- Ti₃AlN(100)/CuMnAs(001) interface: r2SCAN+rVV10 work of separation 3.15 J/m², shortest distance across 2.41 Å, contact potential -0.77 eV
- Sb(0001)/LaRu₂(100) interface: r2SCAN+rVV10 work of separation 2.22 J/m², shortest distance across 2.59 Å, contact potential 0.59 eV
- FeCo(110)/YP(100) interface: r2SCAN+rVV10 work of separation 2.48 J/m², shortest distance across 2.31 Å, contact potential 0.96 eV
- GaSb(110)/InGaAs₂(100) [zincblende (110)] interface: r2SCAN+rVV10 work of separation 1.48 J/m², shortest distance across 2.44 Å, interface dipole -0.17 eV
- TaRu(101)/ZnSb₂O₆(100) interface: r2SCAN+rVV10 (remark: this method failed a lab check: work of separation) work of separation 4.54 J/m²
- Cu₂ZnSiTe₄(103)/BaAu₂P₄(111) interface: r2SCAN+rVV10 work of separation 0.87 J/m², shortest distance across 2.25 Å, interface dipole 0.71 eV
- Fm-3m ZrC(100) on Fm-3m LaP(100): r2SCAN+rVV10 (remark: this method failed a lab check: work of separation) work of separation 0.97 J/m²
- CuAl(101̄)/TiSb₂(112) interface: r2SCAN+rVV10 work of separation 1.66 J/m², shortest distance across 2.54 Å, contact potential -0.03 eV